DFT results

Q: What does SCAN give for an As atom occupying a C lattice site (AsC) in wurtzite SiC (1-in-24 replacement) (remark: doubtful)?
A: The total spin magnetic moment of the cell is 0.271 Bohr magnetons and the largest local magnetic moment (spin contribution) is 0.004 Bohr magnetons.